Computed values

ordered SrTe0.75S0.25 [Pm-3m, no. 221], uniaxial strain ε = -1% along [001] / r2SCAN meta-GGA / average volume per atom 35.2 A^3/atom
MgBeCd4Se6 [P3m1] / SevenNet-0 (machine-learned potential) / bulk modulus 45 GPa
CoW5 [Cmmm, no. 65] / EAM (force field) / average volume per atom 15.4 A^3/atom
B3Nb2V2 [C2/m, no. 12] / DFT (PBEsol) / bulk modulus 196 GPa
O2Se [P21, no. 4] / PBEsol+D3 (remark: doubtful: it relaxed to a cell whose proportions differ from the given one's by over 8%) / ΔE_f -0.49 eV per atom [experimental value: O2Se (P42/mbc): formation enthalpy -53.9 kcal/mol (298 K)]
Fe3Ir2Ni6Pd [Pmm2, no. 25], biaxially strained by -1.2% in the (001) plane / HSE06 hybrid DFT / density of states within about 0.4 eV of the Fermi energy 0.262 states/eV per atom / spin polarisation in the vicinity of the Fermi level 9.61 % / highest spin magnetic moment among all atomic sites 3.562 μB
rambergite (MnS), 90° spin spiral / BLYP / calculated bandgap energy 0.51 eV
AlBaO6Ti2 [Cm, no. 8] / DFT (PBEsol) / total magnetic moment per atom 0.09 Bohr magnetons per atom
Mn3N2Y3Zn2 [R-3m, no. 166] / DFT (PBEsol) / density of states within about 0.4 eV of the Fermi energy 0.672 states/eV per atom / spin polarisation in the vicinity of the Fermi level -16.61 % / highest spin magnetic moment among all atomic sites 2.854 μB
3R-CS2Ta2 [R-3m, no. 166], biaxially strained by +1% in the (0001) plane / HISS / density of states within about 0.2 eV of the Fermi energy 0.222 states/eV per atom
BiKSTe [P21/m, no. 11] / HSE06 hybrid DFT / E − E(R3m order, 33% unlike pairs) 9.016 meV per atom
monoclinic MgO4W, (001) plane strained biaxially by +1%, remaining dimensions unchanged / mTASK / electron effective mass 2.60 m_0